1. Mo (Im-3m), coherent twin boundary on (112): LDA on r²SCAN geometries (remark: not checked against measurements) fault energy 581 mJ/m²
2. zinc(II) sulfide (ZnS) (F-43m, #216), (111) coherent twin boundary, rotation twin, electron density of 10×10²⁰ /cm³ in the conduction band: PBEsol on r²SCAN geometries (remark: not checked against measurements) fault energy 10.4 mJ/m²